Calculated properties

[ωB97X-D3(BJ)] reaction of Ta(N(CH3)2)5 with Si2H6 in the gas phase to give TaH(N(CH3)2)4 and CH3N(CH3)SiH2SiH3: interatomic distance R(Ta-H) of the newly created bond in the first product = 1.78 Å, Ta–H Mayer bond order in the first product (new bond) = 0.99, Hirshfeld atomic charge of tantalum in product 1 = 0.65 e, interatomic distance R(Si-N) of the newly created bond in the second product = 1.72 Å, Mayer bond order of the new Si-N bond in the second product = 1.12, q_Hirshfeld(Si) at the reaction site in the second product = 0.26 e